[transition-state theory on rev-vdW-DF2//r2SCAN+rVV10] W(110) (clean surface), reaction SiH2(NEt2)2 → SiH2(NEt2)* + NEt2* (SiH2(NEt2)2 = bis(diethylamino)silane) at a full inhibitor layer of butanethiol (bound by BuSH → C4H9S* + ½ H2; 6.1 per nm²), less one molecule per cell,, 1.48 nm² slab cell, gas phase at 10 Pa (remark: not checked against measurements; from a constrained structure, not a true saddle; the final products' energy is unknown; the inhibitors move aside, over an unknown barrier; the reference layer relaxed to a lower form; the top may be a constrained point on the way into the layer; with estimated vibrations): log10(r_net / s⁻¹) per site at 150 °C, competing reactions neglected = -40.3, log10(r_net / s⁻¹) per site at 250 °C, competing reactions neglected = -33.2, log10(r_net / s⁻¹) per site at 350 °C, competing reactions neglected = -28.4
[ωB97M-V//r2SCAN+rVV10] amorphous SiO2 with 4.1 OH·nm⁻² following the surface reaction O-H* + Ru(cymene)(chd) → O-Ru(cymene)(chd·H)*, reaction Ru(cymene)(chd·H)* + H2 → RuH(cymene)* + chd·H2, in-plane cell area 1.45 nm² (remark: not checked against measurements; a structure isn't fully relaxed; one patch of a glass that a learned potential made; the precursor's own reaction is doubtful; the slab has a lower form): reaction energy before product desorption, relative to the separated reactants = 0.96 eV, reaction energy to the fully separated products, referenced to the separated reactants = 0.83 eV, ΔE_des (gaseous product) = -0.13 eV
[optB88-vdW//r2SCAN+rVV10] TiN(111), with a full layer of NH in the places of the next N, MoF6 adsorbed, 0.93 nm² cell (remark: not checked against measurements; crowded by its periodic images; the adsorbed molecule is an ion): E_ads of the molecule (negative = bound) = -1.83 eV
[transition-state theory on rev-vdW-DF2//r2SCAN+rVV10] amorphous HfO2 with 6.7×10¹⁴ OH/cm², HfCl4 adsorbed on a full inhibitor layer of 1,2,4-triazole (bound by triazole + OH* → C2H2N3* + H2O; 4.2 per nm²), less one molecule per cell,, in-plane cell area 1.19 nm² (remark: not checked against measurements; one patch of a glass that a learned potential made; the adsorbed precursor has a lower state, perhaps behind a barrier; with estimated vibrations): Arrhenius parameter E_a of molecular desorption at 250 °C = 1.22 eV, log10(k_des/s⁻¹) for molecular desorption at 150 °C = 3.0, log10(k_des/s⁻¹) for molecular desorption at 250 °C = 5.8, log10(k_des/s⁻¹) for molecular desorption at 350 °C = 7.6
[optB88-vdW//r2SCAN+rVV10] bare Cu(111), HfCl4 adsorbed on a full inhibitor layer of diethyl disulfide (bound by Et2S2 → 2 C2H5S*; 2.7 per nm²), less one molecule per cell,, 1.48 nm² cell (remark: not checked against measurements; the inhibitors move aside, over an unknown barrier; the reference layer relaxed to a lower form): E_ads of the molecule (negative = bound) = -1.77 eV
[transition-state theory on optB88-vdW//r2SCAN+rVV10] Ru(0001) (clean surface), reaction [C6H6N]* + HfCp2Me2 → Me* + [C6H6N]Hf(C5H5)2Me* (HfCp2Me2 = bis(cyclopentadienyl)dimethylhafnium) at a full inhibitor layer of aniline (bound by aniline → C6H6N* + ½ H2; 1.9 per nm²), less one molecule per cell,, 1.57 nm² slab cell, gas phase at 10 Pa (remark: not checked against measurements; from a constrained structure, not a true saddle; the product can fall back, so it assumes a further step that takes 1 s; with estimated vibrations): log10(r_net / s⁻¹) per site at 150 °C, competing reactions neglected = 4.0, log10(r_net / s⁻¹) per site at 250 °C, competing reactions neglected = 1.8, log10(r_net / s⁻¹) per site at 350 °C, competing reactions neglected = -0.8